## monoclinic BaAu₂Sn₂ (space group P2₁/m, monoclinic)
r²SCAN results
remark: without LO-TO splitting
top zone-centre optical mode: 148 cm-1

## FeSi2 (space group Fm-3m), +0.5% biaxial strain in the (111) plane
HSE results
remark: without LO-TO splitting
top zone-centre optical mode: 329 cm-1

## trigonal strontium zinc oxide (SrZnO₂) (space group P3₁21, trigonal)
BEEF-vdW results
remark: without LO-TO splitting
top zone-centre optical mode: 587 cm-1

## rhombohedral CB₄Cl₆O (space group R3m, rhombohedral), at 1.5 GPa
rVV10 results
remark: without LO-TO splitting
top zone-centre optical mode: 2118 cm-1

## orthorhombic InGa₃AsBi₃ (space group Amm2, orthorhombic), -0.5% biaxial strain in the (001) plane
GGA-PBEsol results
remark: without LO-TO splitting
top zone-centre optical mode: 215 cm-1

## Hf3Ru2Pt (space group P4/mmm)
GGA-PBEsol results
remark: without LO-TO splitting
top zone-centre optical mode: 189 cm-1

## orthorhombic ordered Sn₀.₅Ge₂.₅C (space group Cmm2, orthorhombic), at 6 GPa
GFN1-xTB (tight binding) results
remark: doubtful: it relaxed to a cell whose proportions differ from the given one's by over 8%; without LO-TO splitting
top zone-centre optical mode: 646 cm-1

## Mg2Hg5STe6 (space group R3m)
r²SCAN results
remark: without LO-TO splitting
top zone-centre optical mode: 356 cm-1

## Sc3RuAg2 (space group P4/mmm), +2% uniaxial strain along [001]
PET-OMat-S (machine-learned potential) results
remark: without LO-TO splitting
top zone-centre optical mode: 278 cm-1

## triclinic CuAgZnSiSTe₃ (space group P1, triclinic), +1.6% biaxial strain in the (001) plane
r²SCAN results
remark: without LO-TO splitting
top zone-centre optical mode: 420 cm-1

## Ag6AsPS8 (space group Pm)
r²SCAN results
remark: without LO-TO splitting
top zone-centre optical mode: 514 cm-1

## triclinic ordered Zn₁.₅Cd₀.₅BiPN₄ (space group P1, triclinic), on the lattice of Zn3CdIn2P2N8
HSE results
remark: without LO-TO splitting
top zone-centre optical mode: 974 cm-1